First-principles data

wolframite-type gallium orthotantalate (space group P2/c), Rh substituting for Ga, substituted fraction x = 1/4
functional: r²SCAN
length of lattice vector a: 4.579 Å
b-axis lattice constant: 5.603 Å
unit cell dimension c: 5.009 Å
mean dopant–neighbour distance over the 6 closest atoms: 2.031 Å
relative change in volume per atom: 1.031 %

c-trihafnium tetranitride, Mn substituting for Hf, Mn doping level: 4.17%
functional: GGA-PBEsol
length of lattice vector a: 6.645 Å
mean dopant–neighbour distance over the 8 closest atoms: 2.273 Å
relative change in volume per atom: -0.293 %